(010) Ag₂Cu₃In surface [Cm, no. 8], 9.1 Å thick by PBEsol -> D(E) averaged from about 0.2 eV below to about 0.2 eV above EF 0.393 states/eV per atom
Sr₃In₂Sn₂ [Immm, no. 71], aluminum incorporated on the tin sublattice (Al_Sn), 1 in every 10 substituted by PBEsol (remark: doubtful: it relaxed to a cell whose proportions differ from the given one's by over 8%) -> D(E) averaged from about 0.4 eV below to about 0.4 eV above EF 0.396 states/eV per atom
BeCd2SeTe2 [I-4m2], (100) surface, 6.4 Å film by PET-OMat-S (machine-learned potential) -> surface energy σ 0.3 J m-2
Ti₂Al [P6̄2m, no. 189], neutral aluminum vacancy (V_Al), Al-rich limit, 36-atom supercell by LDA (remark: doubtful: it includes the strain energy of another functional's geometry) -> formation energy 3.6 eV
(100) SrCa₅Zn₆ surface [Cmmm, no. 65], 7.8 Å thick by HSE12 (remark: doubtful: it includes the strain energy of another functional's geometry) -> surface energy σ 0.7 J m-2
(112̄0) Ge₂Si₇C surface [R3m, no. 160], 7.5 Å thick by HSE06 -> D(E) averaged from about 0.2 eV below to about 0.2 eV above EF 0.197 states/eV per atom
Ca3Y3P3TeS2 [Cm] by HSE06 -> calculated Eg 1.3 eV
Hf₄NbCN₄ [Cm, no. 8] by r2SCAN -> D(E) averaged from about 0.4 eV below to about 0.4 eV above EF 0.315 states/eV per atom
NaLi₃NpO₅ [Cm, no. 8] by PBEsol -> calculated Eg 0.7 eV
Ti5Co6Cu [Immm], (001) surface, 12.1 Å film by HSE06 (remark: doubtful: it includes the strain energy of another functional's geometry) -> surface energy σ 2.5 J m-2
WB₄ [Immm, no. 71] by r2SCAN -> Debye temperature derived from elastic moduli 872.6 K
(112̄0) Co₄Pt₂Cu surface [R3̄m, no. 166], 6.5 Å thick by PBEsol -> total magnetic moment per atom 1.2 μB/atom
Ag4BiSb3O4S4 [I4mm] by rev-vdW-DF2 -> atomic volume 17 Å3/atom
Ba2SrMg [P4mm], (110) surface, 15.0 Å film by r2SCAN+SOC -> WF 2.5 eV
LaTlSeTe [R3m], (11-20) surface, 4.5 Å film by rSCAN (remark: doubtful: it includes the strain energy of another functional's geometry) -> surface energy σ 0.4 J m-2
Zn2SeS [R3m] by SevenNet-0+D3(BJ) (machine-learned potential) -> atomic volume 21 Å3/atom